[DFT (PBEsol)] trigonal Te (P3121), (10-11) surface, 9.5 Å film (remark: doubtful): mean nearest-neighbor separation = 2.888 Å, closest atom–atom distance = 2.864 Å
[r2SCAN meta-GGA] ilmenite CdSnO3 (R-3), (11-20) surface, 8.2 Å film: mean nearest-neighbor separation = 2.059 Å, vertical distance between the film's topmost and bottommost nuclei = 7.341 Å, closest atom–atom distance = 1.983 Å
[DFT (PBEsol)] AgBaNiP2 (I-4m2, No. 119), (100)-oriented surface, 8.2 Å thick film: mean nearest-neighbor separation = 2.448 Å, vertical distance between the film's topmost and bottommost nuclei = 7.751 Å, closest atom–atom distance = 2.192 Å
[rev-vdW-DF2] S4SnZr (C2/m, No. 12), freestanding sheet, number of layers: 2: mean nearest-neighbor separation = 2.566 Å, distance between the outermost atomic planes = 8.826 Å, mean interlayer d-spacing = 5.878 Å
[DFT (PBEsol)] In2GaAs3 (Cc), (010) surface, 12.6 Å film: mean nearest-neighbor separation = 2.505 Å, vertical distance between the film's topmost and bottommost nuclei = 11.19 Å, closest atom–atom distance = 2.420 Å
[PBE+D3(BJ)] 3R-GaSe, freestanding sheet, 1-layer slab: mean nearest-neighbor separation = 2.463 Å, distance between the outermost atomic planes = 4.817 Å, cell parameter a = 3.770 Å
[DFT (PBE)] N3TaW2 (P-6m2, No. 187), (11-20)-oriented surface, 7.3 Å thick film: mean nearest-neighbor separation = 2.125 Å, vertical distance between the film's topmost and bottommost nuclei = 5.715 Å, closest atom–atom distance = 2.048 Å
[DFT (PBE)] Bi2O2S (I4/mmm), (101) surface, 11.1 Å film: mean nearest-neighbor separation = 2.331 Å, vertical distance between the film's topmost and bottommost nuclei = 9.784 Å, closest atom–atom distance = 2.170 Å